[r2SCAN with HSE06 band edges] rutile MgF2 (P42/mnm), interstitial Cl, in the growth that favours it most, with chemical potentials relative to the elements of -1.2 eV for Cl (remark: a lower state may be missing; not checked against measurements): defect formation energy at the valence band maximum (q = +1) = 2.62 eV, defect formation energy at the valence band maximum (q = 0) = 5.90 eV, defect formation energy at the valence band maximum (q = -1) = 9.15 eV, formation energy for EF in the middle of the band gap = 4.42 eV
[HSE06] triclinic HfZrO4 (hafnium zirconate) (P-1, triclinic), interstitial W atom, ordered compound, μi set to the pure elements (remark: a lower state may be missing; an unsure finite-size correction; a hybrid suits this metal reservoir poorly; not checked against measurements): defect formation energy at the valence band maximum (q = +6) = -9.54 eV
[r2SCAN+rVV10 with HSE06 band edges + a hydrogenic model with r2SCAN's band mass] α-tin(II) oxide (P4/nmm, tetragonal), interstitial Li atom, best-case growth conditions for incorporation, μ_Li = -1.95 eV with the elemental standard state as zero (remark: an unsure finite-size correction; a lower state may be missing; not checked against measurements): defect formation energy at the valence band maximum (q = 0) = 2.09 eV
[r2SCAN with HSE06 band edges] wurtzite aluminium nitride (P6_3mc, hexagonal), substitutional Au impurity at the Al site, growth conditions chosen to minimise the dopant's formation energy, chemical potentials of 0 eV (Au) and -2.23 eV (Al) referenced to the elements (remark: the defect may not keep this charge in a larger cell; an unsure finite-size correction; not checked against measurements): defect formation energy at the valence band maximum (q = +3) = 5.24 eV
[r2SCAN+rVV10 with HSE06 band edges] 1T-HfS2 (P-3m1), Ru on Hf's site, in the growth that favours it most, with chemical potentials relative to the elements of -1.91 eV for Ru and -5.1 eV for Hf (remark: not checked against measurements): defect formation energy at the valence band maximum (q = +1) = 1.74 eV, defect formation energy at the valence band maximum (q = 0) = 2.05 eV, defect formation energy at the valence band maximum (q = -1) = 2.74 eV, defect formation energy at the valence band maximum (q = -2) = 3.91 eV, formation energy for EF in the middle of the band gap = 1.81 eV
[r2SCAN with HSE06 band edges] wurtzite gallium mononitride (P6_3mc, hexagonal), interstitial Ag atom, best-case growth conditions for incorporation, μ_Ag = 0 eV with the elemental standard state as zero (remark: a lower state may be missing; not checked against measurements): defect formation energy at the valence band maximum (q = +1) = 5.05 eV, formation energy for EF in the middle of the band gap = 6.65 eV
[r2SCAN with HSE06 band edges] zinc blende cadmium monosulfide, interstitial Al atom, best-case growth conditions for incorporation, μ_Al = -0.84 eV with the elemental standard state as zero (remark: a lower state may be missing; an unsure finite-size correction; not checked against measurements): defect formation energy at the valence band maximum (q = +3) = -2.71 eV, formation energy for EF in the middle of the band gap = 0.45 eV
[r2SCAN with HSE06 band edges] m-hafnium(IV) oxide, substitutional Si impurity at the Hf site, growth conditions chosen to minimise the dopant's formation energy, chemical potentials of 0 eV (Si) and -2.11 eV (Hf) referenced to the elements (remark: not checked against measurements): defect formation energy at the valence band maximum (q = +4) = 0.23 eV, defect formation energy at the valence band maximum (q = +3) = 0.59 eV, defect formation energy at the valence band maximum (q = +2) = 0.97 eV, defect formation energy at the valence band maximum (q = 0) = 2.78 eV, defect formation energy at the valence band maximum (q = -1) = 7.26 eV, defect formation energy at the valence band maximum (q = -2) = 12.19 eV